Calculated properties

Within CCSD(T)//PBE0-D3(BJ), the gas-phase reaction PH3 + H2O → PH2(OH) + H2 (remark: not checked against measurements; the barrier from the reactants' complex may be much higher) is found to have an activation enthalpy at 298 K (one step, from separated reactants) of 284.8 kJ/mol.
the gas-phase reaction AsH2(NHMe) → AsH + MeNH2 was studied in ωB97M-V//PBE0-D3(BJ) (remark: not checked against measurements; the products need a change of spin), where its activation enthalpy at 298 K (one step) equals 190.5 kJ/mol, its Gibbs energy of activation at 298 K and 1 bar (one step) equals 190 kJ/mol, its Gibbs energy of activation at 500 K and 1 bar (one step) equals 190 kJ/mol and its Gibbs energy of activation at 700 K and 1 bar (one step) equals 191 kJ/mol.
Within ωB97M(2)//PBE0-D3(BJ), the gas-phase reaction RuCp2 + HF → RuCpF + CpH (remark: not checked against measurements; the saddle lies below the separated products; the barrier from the reactants' complex may be much higher) is found to have an activation enthalpy at 298 K (one step, from separated reactants) of 193.5 kJ/mol.
the gas-phase reaction Ru(tmm)(CO)2 + HOSiH2OSiH2OH → RuH(OSiH2OSiH2OH)(tmm)(CO)2 (second reactant: a molecular model of a pair of neighbouring silanols; surface modeled: silica; tmm: trimethylenemethane) was studied in PW6B95-D3(BJ)//ωB97X-D3(BJ) (remark: not checked against measurements; the saddle lies below the product; a proton relay through the neighboring OH wasn't searched, and can be far lower), where its activation enthalpy at 298 K (from separated reactants, singlet path) equals 73.2 kJ/mol.
Within PBE0-D3(BJ), the gas-phase reaction SiHMe3 + HF → SiMe3F + H2 (remark: not checked against measurements; the barrier from the reactants' complex may be much higher) is found to have an activation enthalpy at 298 K (one step, from separated reactants) of 109.0 kJ/mol and an activation entropy at 298 K and 1 bar (one step, from separated reactants) of -133 J/(mol K).
Within PW6B95-D3(BJ)//ωB97X-D3(BJ), the protolytic elimination of H₂ from GeH₄ + N₂H₄ to form GeH₃NHNH₂ in the gas phase (remark: the same calculation in ωB97M-V missed its lab check on activation energies) is found to have an activation enthalpy at 298 K (from separated reactants, singlet path) of 194.2 kJ/mol.
Within r2SCAN-D4//PBE0-D3(BJ), the gas-phase reaction InMe2(NiPr2) → InHMe2 + iPrN=CMe2 (remark: not checked against measurements) is found to have an activation enthalpy at 298 K (one step) of 102.4 kJ/mol.
the gas-phase reaction SiH3(NC4H8) → SiH2 + pyrrolidine (NC4H8: pyrrolidino) was studied in ωB97M-V//PBE0-D3(BJ) (remark: not checked against measurements), where its activation enthalpy at 298 K (one step) equals 276.1 kJ/mol, its Gibbs energy of activation at 298 K and 1 bar (one step) equals 276 kJ/mol, its Gibbs energy of activation at 500 K and 1 bar (one step) equals 275 kJ/mol and its Gibbs energy of activation at 700 K and 1 bar (one step) equals 274 kJ/mol.
Within r2SCAN-D4//PBE0-D3(BJ), the gas-phase reaction SeH(SMe) → Se + MeSH (remark: not checked against measurements; the saddle lies below the separated products; the products need a change of spin) is found to have an activation enthalpy at 298 K (one step) of 131.2 kJ/mol.
the gas-phase reaction B(OtBu)3 → B(OH)(OtBu)2 + Me2C=CH2 was studied in r2SCAN-D4//PBE0-D3(BJ) (remark: not checked against measurements), where its activation enthalpy at 298 K (one step) equals 216.2 kJ/mol.
Within PW6B95-D3(BJ)//ωB97X-D3(BJ) (ωB97X-V for some structures), the gas-phase reaction Ru(cymene) + Si(OH)(NH2)3 → RuH(OSi(NH2)3)(cymene) (second reactant: a molecular model of a silanol on nitride; surface modeled: silicon nitride; cymene: p-cymene) (remark: not checked against measurements; another of the model's groups binds in the highest saddle, which may lie too low) is found to have an activation enthalpy at 298 K (from separated reactants, triplet path) of -15.2 kJ/mol.
Within CCSD(T)//ωB97X-D3(BJ), the reaction SnCl₄(g) + SiH₂Cl₂(g) → Sn(SiHCl₂)Cl₃(g) + HCl(g) (remark: not checked against measurements; its basis overbinds saddles with such heavy atoms, so the barrier is probably too low) is found to have an activation enthalpy at 298 K (from separated reactants, singlet path) of 219.7 kJ/mol.
Within ωB97M-V//PBE0-D3(BJ), the gas-phase reaction PH2(NMe2) → PH + HNMe2 (remark: not checked against measurements; the saddle lies below the separated products; the products need a change of spin) is found to have an activation enthalpy at 298 K (one step) of 214.8 kJ/mol, a Gibbs energy of activation at 298 K and 1 bar (one step) of 216 kJ/mol, a Gibbs energy of activation at 500 K and 1 bar (one step) of 217 kJ/mol and a Gibbs energy of activation at 700 K and 1 bar (one step) of 218 kJ/mol.
Within ωB97M-V//ωB97X-D3(BJ), gas-phase ligand exchange between In(CH₃)₃ and SiCl₄ to form In(CH₃)₂Cl and SiCl₃CH₃ (remark: not checked against measurements) is found to have an activation enthalpy at 298 K (from separated reactants, singlet path) of 92.1 kJ/mol.
Within ωB97M-V//ωB97X-D3(BJ), the protolytic elimination of HCl from TaCl₅ + H₂O₂ to form Ta(OOH)Cl₄ in the gas phase (remark: this method missed its lab check on activation energies) is found to have an activation enthalpy at 298 K (from separated reactants, singlet path) of 10.5 kJ/mol.
the gas-phase reaction BCl2(NMe2) → BHCl2 + MeN=CH2 was studied in r2SCAN-D4//PBE0-D3(BJ) (remark: not checked against measurements), where its activation enthalpy at 298 K (one step) equals 262.6 kJ/mol.
Within r2SCAN-D4//PBE0-D3(BJ), the gas-phase reaction Te(NEtMe)2 → Te(NHMe)(NEtMe) + C2H4 (remark: not checked against measurements) is found to have an activation enthalpy at 298 K (one step) of 234.9 kJ/mol.
Within RPBE//PBE0-D3(BJ), the gas-phase reaction Al(CH3CH(CH2)CH3)2Br → Al(CH3CH(CH2)CH3)(CH3)Br + CH3CHCH2 (remark: the same calculation in ωB97M-V missed its lab check on main-group barriers) is found to have an activation enthalpy at 298 K (one step) of 134.7 kJ/mol.
Within ωB97M-V//ωB97X-D3(BJ) (ωB97X-V for some structures), the protolytic elimination of HCl from WCl₆ + CH₃OH to form W(CH₃O)Cl₅ in the gas phase (remark: this method missed its lab check on activation energies; part of the path wasn't followed, so the barrier may be higher) is found to have an activation enthalpy at 298 K (from separated reactants, singlet path) of 59.5 kJ/mol.
Within CCSD(T)//PBE0-D3(BJ), the gas-phase reaction Ga(iBu)3 → GaH(iBu)2 + Me2C=CH2 (remark: the same calculation in ωB97M-V missed its lab check) is found to have an activation enthalpy at 298 K (one step) of 127.4 kJ/mol.
the gas-phase abstraction Ru(CH2CHCHCH2)(PhEt) + H → Ru(cyclo[C(CH2CH2)CHCHCHCHCH])(CH2CHCHCH2) + H2 (PhEt: ethylbenzene) was studied in PW6B95-D3(BJ)//ωB97X-D3(BJ) (remark: the same calculation in ωB97M-V missed its lab check on activation energies), where its activation enthalpy at 298 K (from separated reactants, doublet path) equals 29.0 kJ/mol.
the gas-phase protolysis Ir(CH2CHCH2)(CO)3 + HCl → IrCl(CO)3 + CH3CHCH2 was studied in ωB97M-V//ωB97X-D3(BJ) (remark: this method missed its lab check on activation energies; part of the path wasn't followed, so the barrier may be higher), where its activation enthalpy at 298 K (from separated reactants, singlet path) equals 49.8 kJ/mol.
the gas-phase protolysis RhCl(CO)2 + CH3CH(CH3)OH → Rh(CH3CH(CH3)O)(CO)2 + HCl was studied in PBE0-D3(BJ)//ωB97X-D3(BJ) (remark: the same calculation in ωB97M-V missed its lab check on activation energies; the saddle lies below the separated products), where its activation enthalpy at 298 K (from separated reactants, singlet path) equals 20.4 kJ/mol.
the gas-phase reaction MoO2(iPr-amd)2 + NH3 → MoO2(NH2)(iPr-amd) + HiPr-amd (iPr-amd: N,N'-diisopropylacetamidinato) was studied in r2SCAN-D4//PBE0-D3(BJ) (remark: not checked against measurements; the barrier from the reactants' complex may be much higher), where its activation enthalpy at 298 K (one step, from separated reactants) equals 53.9 kJ/mol.